Computed values

Task: estimate the PBE result for a Hg-on-Li substitution (Hg_Li) (site 1 of 2) in Li2TaNbO6 in R3 (substitution level 1/8).
Answer: substitutional energy 5.97 eV